{"formula": "potassium strontium fluoride (KSrF4)", "sg": "I41/amd, no. 141", "xc": "r²SCAN", "reflectivity for light of wavelength 450 nm [%]": 26, "reflectivity for light of wavelength 550 nm [%]": 29, "reflectivity for light of wavelength 633 nm [%]": 29, "reflectivity for light of wavelength 650 nm [%]": 29}
{"formula": "intermetallic VRh3Al2", "sg": "P4/mmm, no. 123", "xc": "r²SCAN", "Fermi-level density of states [per eV per atom]": 0.36}